Computed values

WS2 with 10^20.65 niobium dopant atoms per cubic centimetre, synthesized at 1100 °C with the anion share set to 0.5 by VASP (PBEsol with hybrid band edges) => base-10 logarithm of the hole concentration per cm³ 20.65, acceptor level above the valence band maximum 0.186 eV, log₁₀(solubility/cm⁻³) 20.40, thermodynamic supersaturation 0.237 eV